Computed values

[TASK] tetragonal scheelite BiVO4 (I41/a): hole conductivity effective mass (directional harmonic mean) = 1.209 m_e
[TPSS] InLaSeTe (R3m, rhombohedral): hole conductivity effective mass (directional harmonic mean) = 0.259 m_e
[r2SCAN meta-GGA] GaAlIn₃P₂As₃ (Pm, monoclinic): hole conductivity effective mass (directional harmonic mean) = 0.151 m_e
[DFT (PBEsol)] MoWN4 (P-6m2), +2% biaxial strain in the (11-20) plane: hole conductivity effective mass (directional harmonic mean) = 0.425 m_e, E_strain = 19.42 meV/atom, mean in-plane normal stress in the tension-positive convention = 16.46 GPa
[r2SCAN-L] HfTiSi2C4 (P3m1): hole conductivity effective mass (directional harmonic mean) = 1.379 m_e, median optical transition energy = 3.846 eV
[DFT (PBEsol)] Ge₄STe₃ (R3m, rhombohedral) (remark: doubtful: the gap is so narrow that the bands may be inverted): hole conductivity effective mass (directional harmonic mean) = 0.082 m_e
[DFT-LDA] NaLiZrF6 (P312) (remark: doubtful): hole conductivity effective mass (directional harmonic mean) = 2.215 m_e
[TASK] disodium cyanamide (Na₂CN₂) (C2/m, monoclinic), (001) plane strained biaxially by -1% (remark: doubtful): hole conductivity effective mass (directional harmonic mean) = 2.345 m_e